| Formula | Symmetry | System | Theory | Result |
|---|---|---|---|---|
| L12 PtNi3 | Pm-3m | -2% (110) biaxial strain | AM05 | electronic density of states near the Fermi level (within about 0.2 eV) 1.697 states/eV per atom; average Fermi velocity 2.456 10⁵ m/s; electron spin polarization in an energy window around EF -58.86 %; largest local magnetic moment (spin contribution) 0.635 μB |
| SrPtGa2 | R-3m | - | HSE06 | electronic density of states near the Fermi level (within about 0.2 eV) 0.679 states/eV per atom; average Fermi velocity 4.732 10⁵ m/s |